zinc blende InAs, substitutional zirconium impurity at the indium site (ZrIn)
functional: hybrid DFT (HSE06)
minimum Zr–As interatomic distance in charge state +1: 2.61 Å
Zr off-site displacement, q = +1: 0.11 Å

zinc-blende GaAs [F-43m], Zr on Ga's site
functional: hybrid DFT (HSE06)
minimum Zr–As interatomic distance in charge state +1: 2.57 Å
Zr off-site displacement, q = +1: 0.17 Å